Formula; Symmetry; Case; Theory; Remark; Result
ordered NbAs0.375P0.625; Cmm2, no. 35; -; HSE12s; -; D(E) averaged from about 0.4 eV below to about 0.4 eV above EF 0.170 states/eV per atom
Pd4ScSn2Y; R-3m, no. 166; -; r2SCAN; -; D(E) averaged from about 0.4 eV below to about 0.4 eV above EF 0.460 states/eV per atom
Ta3Si5C8; Pm; neutral Ta vacancy (site 2 of 3), 32-atom cell; HSE06; -; D(E) averaged from about 0.4 eV below to about 0.4 eV above EF 0.148 states/eV per atom
Al4PtRu; R-3m, no. 166; -; LDA; -; D(E) averaged from about 0.4 eV below to about 0.4 eV above EF 0.452 states/eV per atom
RhRuSi2Sr2; P-4m2, no. 115; neutral missing Si atom (v_{Si}), 24-atom simulation cell; PBEsol; -; D(E) averaged from about 0.4 eV below to about 0.4 eV above EF 0.547 states/eV per atom
Co3IrRu3; P3m1, no. 156; substitutional Mn on the Ru site (Mn_{Ru}) (site 6 of 6), x_Mn = 5.56%; PBEsol; -; "D(E) averaged from about 0.4 eV below to about 0.4 eV above EF 1.072 states/eV per atom; spin polarisation near the Fermi level -9.30 %; maximum site-projected spin moment 1.728 μ_B"
Sn2Ge2SSe7; P3m1; neutral Ge-on-Se antisite (site 1 of 7), 36-atom cell; rev-vdW-DF2; doubtful: a label or description may not fit the structure that was computed; D(E) averaged from about 0.4 eV below to about 0.4 eV above EF 0.285 states/eV per atom
GeNi5S2; I4/mmm, no. 139; neutral Ge-on-S antisite defect (Ge_{S}), 32-atom simulation cell; r2SCAN; -; D(E) averaged from about 0.4 eV below to about 0.4 eV above EF 0.540 states/eV per atom
Sn3SbBi3; P-1; Al substituting for Sn (site 2 of 3), 16.7% Al; vdW-DF-cx; -; D(E) averaged from about 0.4 eV below to about 0.4 eV above EF 0.541 states/eV per atom
Ti3Nb2Ge3; P63/mcm; Hf substituting for Ti, 1 in 12; HSE06; -; D(E) averaged from about 0.4 eV below to about 0.4 eV above EF 0.495 states/eV per atom
CrZn6; I4/mmm, no. 139; substitutional Cd on the Zn site (Cd_{Zn}) (site 1 of 2), 1 out of 24; r2SCAN; -; "D(E) averaged from about 0.4 eV below to about 0.4 eV above EF 0.341 states/eV per atom; spin polarisation near the Fermi level -1.64 %; cell spin magnetic moment 0.180 μ_B; maximum site-projected spin moment 3.050 μ_B"
Al4AsGa4N7; Cm, no. 8; substitutional Si on the Al site (Si_{Al}) (site 1 of 4), 1 out of 8; vdW-DF2; -; D(E) averaged from about 0.4 eV below to about 0.4 eV above EF 0.097 states/eV per atom
Ge3SiSn3; Cm, no. 8; substitutional N on the Ge site (N_{Ge}) (site 3 of 6), x_N = 16.7%; mBEEF; -; D(E) averaged from about 0.4 eV below to about 0.4 eV above EF 0.168 states/eV per atom
HfZr2TaSe8; C2/m; Sb substituting for Se (site 4 of 4), 1 in 16; rev-vdW-DF2; -; D(E) averaged from about 0.4 eV below to about 0.4 eV above EF 0.389 states/eV per atom
Pt2Al3; P-3m1; Ga substituting for Al (6-fold site), 1 in 27; BEEF-vdW; -; D(E) averaged from about 0.4 eV below to about 0.4 eV above EF 0.205 states/eV per atom
Ag2Ca4GaZn; R-3m, no. 166; substitutional Cd on the Ag site (Cd_{Ag}), 1 out of 8; HSE06; -; D(E) averaged from about 0.4 eV below to about 0.4 eV above EF 0.497 states/eV per atom
RuAl12; Im-3; -; OFR2; -; D(E) averaged from about 0.4 eV below to about 0.4 eV above EF 0.275 states/eV per atom
CuMnZn3Zr; R3m, no. 160; -; HSEsol; -; "D(E) averaged from about 0.4 eV below to about 0.4 eV above EF 0.459 states/eV per atom; spin polarisation near the Fermi level -72.25 %; maximum site-projected spin moment 3.952 μ_B"
Ge2TiZr2; P4/mbm, no. 127; -; r²SCAN+D3(BJ); -; D(E) averaged from about 0.4 eV below to about 0.4 eV above EF 0.793 states/eV per atom
Al3Nb2Rh; P63/mmc, no. 194; -; r2SCAN; -; D(E) averaged from about 0.4 eV below to about 0.4 eV above EF 0.554 states/eV per atom
Zr2PdNi3Al2; P3m1; -; HSE06; -; D(E) averaged from about 0.4 eV below to about 0.4 eV above EF 0.473 states/eV per atom
InIr2Ti; P4/mmm, no. 123; neutral N interstitial (N_{i}), 32-atom simulation cell; HSE03; -; D(E) averaged from about 0.4 eV below to about 0.4 eV above EF 0.325 states/eV per atom
Y2PdAuAl4; Amm2; neutral Y-on-Al antisite (5-fold site), 32-atom cell; rev-vdW-DF2; -; D(E) averaged from about 0.4 eV below to about 0.4 eV above EF 0.379 states/eV per atom
Co6MoNb; Pmm2, no. 25; substitutional W on the Mo site (W_{Mo}), 1 out of 4; r2SCAN; -; "D(E) averaged from about 0.4 eV below to about 0.4 eV above EF 0.849 states/eV per atom; spin polarisation near the Fermi level -41.14 %; cell spin magnetic moment 24.72 μ_B; maximum site-projected spin moment 1.385 μ_B"